DFT results

Compound, Symmetry, Theory, Remark, Enthalpy of mixing ΔH_mix from the Pnma end members PbSO3 and BaSO3 [meV atom⁻¹]
BaPb3S4O12, No. 6, DFT (LDA), doubtful: it includes the strain energy of another functional's geometry, -2.142